Simulation summary

Q: What does RPBE ΔSCF on r2SCAN+rVV10 geometries give for a Cl atom (in Cl3Si; bonded to Si) of reacted SiCl4 (split into Cl3Si (on Rh) and Cl (on Rh)) on uncovered (111) face of rhodium (surface coverage 1.01 nm⁻²) (remark: its lab check passed, but had no case like this; other products may be lower)?
A: The binding energy E$_b$ of the chlorine 2p3/2 level with respect to the Fermi energy after calibration to one experimental line is 199.13 eV.

Task: estimate the transition-state theory on ωB97M-V//r2SCAN+rVV10 result for the reaction [C4H9S]* + HfCp2Cl2 → Cl* + [C4H9S]Hf(C5H5)2Cl (HfCp2Cl2 = dichlorobis(cyclopentadienyl)hafnium) at a full inhibitor layer of butanethiol (bound by BuSH + OH* → C4H9S* + H2O; 3.3 per nm²), less one molecule per cell, on non-crystalline HfO$_2$ with 6.7 surface OH groups per square nanometer (1.19 nm² slab cell, gas phase at 10 Pa) (remark: not checked against measurements; from a constrained structure, not a true saddle; in the adsorbed product the ligand only bridges to the surface; one patch of a glass that a learned potential made; the constraint may raise the top; the products lie above the transition state; with estimated vibrations).
Answer: base-10 logarithm of the per-site net rate in s⁻¹ at 150 °C, assuming no competing reactions -2.8, base-10 logarithm of the per-site net rate in s⁻¹ at 250 °C, assuming no competing reactions -1.3 and base-10 logarithm of the per-site net rate in s⁻¹ at 350 °C, assuming no competing reactions -0.4

Q: What does transition-state theory on optB88-vdW//r2SCAN+rVV10 give for the reaction Ru(chd)(CO)3 → Ru(CO)3* + chd* (with further changes of bonds; Ru(chd)(CO)3 = tricarbonyl(1,3-cyclohexadiene)ruthenium) on bare C54-TiSi2(001) (1.57 nm² cell, gas at 10 Pa) (remark: r2SCAN+rVV10 missed its lab check on sticking probabilities; a lower path may exist; includes a rearrangement of the surface; other bonds change too; the adsorbed molecule has a nearly broken bond; the product can fall back, so it assumes a further step that takes 1 s; the slab has a lower form)?
A: The base-10 logarithm of the per-site net rate in s⁻¹ at 150 °C, assuming no competing reactions is -0.6, the base-10 logarithm of the per-site net rate in s⁻¹ at 250 °C, assuming no competing reactions is 0.0, the base-10 logarithm of the per-site net rate in s⁻¹ at 350 °C, assuming no competing reactions is 0.4 and the base-10 logarithm of the per-site net rate in s⁻¹ at 450 °C, assuming no competing reactions is 0.7.

Q: What does LAK on r2SCAN geometries give for an In atom (bonded to 5 O at 2.08 to 2.28 Å) in amorphous form of InGaZnO$_4$ (defect-free, melt-quenched sample 5) (remark: such values missed their lab check, which had only other elements; a learned potential made the glass)?
A: The indium-115 quadrupolar coupling C_Q is 113 MHz.

Task: estimate the PBEsol + Boltzmann transport result for CaCu2Ge2 (space group I4/mmm) (remark: the same calculation in r2SCAN missed its lab check).
Answer: electrical resistivity due to phonon scattering at 373 K, current along a 15.6 μΩ·cm, phonon-limited electrical resistivity along c at 373 K 8.87 μΩ·cm and average electrical resistivity over crystal directions at 373 K, phonon scattering only 12.4 μΩ·cm

Task: estimate the r2SCAN result for Zn impurity in TaSi$_2$ (space group P6$_2$22) (rich conditions defined by equilibrium with the elemental solids or by vacancy formation energies falling to zero, other intermetallic or compound phases disregarded) (remark: not checked against measurements).
Answer: Q$_{int}$ (equilibrium, Ta-rich, from the most stable site) 4.85 eV and Q$_{int}$ (equilibrium, Si-rich, from the most stable site) 4.16 eV

Task: estimate the HSE06 ΔSCF on r2SCAN geometries result for substitutional Sn on the Si site in β-Si$_3$N$_4$ (charge -2, atom: N with 2 Si at 1.68 Å and 1 Sn at 2.12 Å, 2.0 Å from the defect) (remark: such values missed their lab check).
Answer: nitrogen 1s core-electron binding energy minus its value at the same site in the defect-free lattice -2.32 eV and N 1s core-level binding energy shift relative to the average over N sites in the perfect crystal -2.22 eV

Task: estimate the ωB97M-V/C-PCM//B3LYP-D4 result for H$_2$PO$_4$⁻-assisted hydrolysis of the Si–N bond in Si(NHSiH$_3$)$_2$(NH$_2$)-NH$_2$ (a silicon nitride cluster model) in aqueous solution (microsolvated by 3 extra waters, 1 mol/L etchant, associative route) (remark: this method missed its lab check).
Answer: G(reactant complex) − G(separated reactants) at 25 °C 39.5 kJ mol⁻¹, free energy of the Si–O bond-forming transition state TS1 relative to the isolated reactants at 25 °C 45.4 kJ mol⁻¹, free-energy difference at 25 °C (first intermediate, an adduct, minus separated reactants) 2.7 kJ mol⁻¹, free energy of the hydrogen-transfer transition state TS2 with respect to the isolated reactants at 25 °C 33.3 kJ mol⁻¹, Gibbs free energy of the second intermediate (adduct) relative to the separated reactants at 25 °C -4.5 kJ mol⁻¹ and Gibbs energy of the third activated complex (Si-O bond forming) minus the summed Gibbs energies of the individual reactants at 25 °C 34.0 kJ mol⁻¹

Q: What does RPBE give for the Si vacancy on Si/Zr-terminated CrB-type ZrSi(111) (ideal cut, lowest-energy termination) (remark: the same calculation in r2SCAN missed its lab check on pure metals' adatoms)?
A: The diffusion barrier E$_m$ along [1-10] is 2.92 eV, the diffusion activation energy Q = E$_f$ + E$_m$ along [1-10], stoichiometric crystal at 300 °C is 4.95 eV, the migration barrier across [1-10] is 3.08 eV and the E$_f$ + E$_m$, diffusion ⊥ [1-10], stoichiometric, 300 °C is 5.11 eV.

Q: What does r2SCAN give for a Zn atom (neighbours O at 2.03, 2.05, 2.06 and 2.08 Å; H at 1.82 Å; nearest metal Zn at 2.97 Å; 1.82 Å from the defect) at interstitial H (charge 0; as H on metal; nearest metals Zn at 1.8 Å, Zn at 1.8 Å, Zn at 2.9 Å, Zn at 3.1 Å and In at 3.6 Å) in amorphous oxide of In and Zn in the atomic ratio 1:1 (remark: a learned potential made the glass; this form is never the stable one in HSE06)?
A: The l = 0 component of the spin population in the atom's PAW augmentation sphere is -0.009 electrons, the p component of the local spin magnetization in the PAW sphere is 0.007 electrons and the d-orbital spin population in the atom's PAW sphere is 0.053 electrons.

Task: estimate the r2SCAN+rVV10//PBE0-D3(BJ) result for the gas-phase reaction MoCp2Cl2 → MoCp2Cl + Cl (remark: not checked against measurements).
Answer: enthalpy of reaction at 298 K 292.4 kJ mol⁻¹

Q: What does DD-RSH-CAM give for substitutional As on the N site in AlN (remark: a further charge may be stable)?
A: The max. stable charge state q is 6 e.